DFT results

tetragonal P4mm BaTiO$_3$(001) ferroelectric capacitor with Pt(001) electrodes under short-circuit boundary conditions, 16 cation planes thick, ending in TiO2 below and BaO above, fcc Pt strained to fit the film, abrupt single-domain model, polarized toward the top interface, at the interface that the polarization points toward by r²SCAN+rVV10 (remark: not checked against measurements) → number of contacts from film Ba to electrode Pt, normalized by interface area 31.8 per nm², shortest Ba(film)–Pt(electrode) distance 3.18 angstrom, average Ba–Pt contact length (Ba in the film, Pt in the electrode) 3.99 angstrom